Simulation summary

According to rev-vdW-DF2, CH3CNHCH adsorbed on Ru(10-15) (remark: this method missed its lab check; some starts fell apart, so it may be short-lived) has a ΔE_form with CH₄, NH₃ and H₂ gases as the energy reference of 2.15 eV. At the r²SCAN+rVV10//rev-vdW-DF2 level, adsorbed CH₃CH₂CHC on Mo(110) (remark: the same calculation in rev-vdW-DF2 missed its lab check; some starts fell apart, so it may be short-lived) shows a formation energy relative to CH₄(g) and H₂(g) of 2.51 eV. At the r²SCAN+rVV10//rev-vdW-DF2 level, CH2OH adsorbed on Sc/Si-terminated ScSi(010) (axes c < a < b) (remark: the same calculation in rev-vdW-DF2 missed its lab check) shows a ΔE_form with CH₄, H₂O and H₂ gases as the energy reference of 0.62 eV. At the r²SCAN+rVV10//rev-vdW-DF2 level, Mo((CH3)3CNH)(NH2) adsorbed on Mo/N-terminated β-Mo2N(001) (remark: the same calculation in rev-vdW-DF2 missed its lab check; the program warned about an electronic state) shows a formation energy w.r.t. Mo(s) + CH₄(g) + NH₃(g) + H₂(g) of 1.11 eV. According to r2SCAN, F_O in a-InGaZnO₄ (cooling rate 270 K/ps) (at an O site originally bonded to Ga at 1.80 Å, In at 2.16 Å, In at 2.17 Å, Fermi level at the conduction band minimum, against ½F2 and ½O2) (remark: a learned potential made the glass; not checked against measurements; one site in one model) has a ΔE_f (charge +1) of -0.70 eV. At the optB88-vdW//rev-vdW-DF2 level, CHCHCHC adsorbed on Ni(111) (remark: the same calculation in rev-vdW-DF2 missed its lab check) shows a formation energy relative to CH₄(g) and H₂(g) of 4.44 eV. According to optB88-vdW//rev-vdW-DF2, N(CH₃)₂ on Ir(111) with 9.7 preadsorbed F atoms per nm² (1.03 nm² cell) (remark: the same calculation in rev-vdW-DF2 missed its lab check on clean surfaces) has a ΔE_form with CH₄, NH₃ and H₂ gases as the energy reference of 0.18 eV and a change in E_ads with respect to the pristine surface (positive = less strongly bound) of -0.98 eV. At the r²SCAN+rVV10//rev-vdW-DF2 level, Ti(N(CH3)2) adsorbed on Si-terminated C54-TiSi2(111) (remark: the same calculation in rev-vdW-DF2 missed its lab check) shows a formation energy w.r.t. Ti(s) + CH₄(g) + NH₃(g) + H₂(g) of 0.40 eV. At the HSE06 level, oxygen vacancy in 5:1:3 amorphous In-Ga-Zn oxide (In:Ga:Zn cation ratio) (mean over 3 sites with 3 In + 1 Zn around the O site, Fermi level at the conduction band minimum, against ½O2) (remark: a learned potential made the glass; not checked against measurements) shows a ΔE_f (charge +2) of 2.65 eV. According to rev-vdW-DF2, SiIN(C(CH3)(NCH(CH3)2))(CH(CH3)2) adsorbed on Si-terminated CoSi2(111) (remark: this method missed its lab check) has a formation energy w.r.t. CH₄(g), NH₃(g), SiH₄(g), HI(g) and H₂(g) of 3.66 eV. At the RPBE on r²SCAN geometries level, V_Ta in a-TaB₂ (mean over sites) (remark: not checked against measurements; a learned potential made the glass; sites were chosen for an easy hop of the host's atom) shows an E_form with bulk Ta as the reference of 2.28 eV. At the rev-vdW-DF2 level, Ru(CH₃NC(CH₃)NCH₂) adsorbed on Al-terminated RuAl(100) (remark: this method missed its lab check) shows a formation energy w.r.t. Ru(s) + CH₄(g) + NH₃(g) + H₂(g) of 4.17 eV. At the r²SCAN+rVV10//rev-vdW-DF2 level, Ta(NH₃)F₂ on N-terminated ε-TaN(101̄1) (remark: the same calculation in rev-vdW-DF2 missed its lab check) shows a formation energy w.r.t. Ta(s) + HF(g) + NH₃(g) + H₂(g) of -5.37 eV. According to HISS, N on O's site in amorphous In-Ga oxide (In:Ga = 1:1) (at an O site originally bonded to Ga at 1.82 Å, Ga at 2.01 Å, In at 2.16 Å, In at 2.20 Å, Fermi level at the conduction band minimum, against ½N2 and ½O2) (remark: a learned potential made the glass; not checked against measurements, and a related check on crystals missed; one site in one model) has a ΔE_f (charge +1) of 4.93 eV. According to r²SCAN+rVV10//rev-vdW-DF2, adsorbed CH on Al/Co-terminated CoAl(110) (remark: the same calculation in rev-vdW-DF2 missed its lab check; the slab's lower magnetic state isn't used) has a formation energy relative to CH₄(g) and H₂(g) of 0.90 eV. At the optB88-vdW//rev-vdW-DF2 level, MoO(OH) on the Si-terminated (110) surface of Mo₅Si₃ (remark: the same calculation in rev-vdW-DF2 missed its lab check) shows a formation energy referenced to solid Mo and gas-phase H₂O and H₂ of -1.15 eV.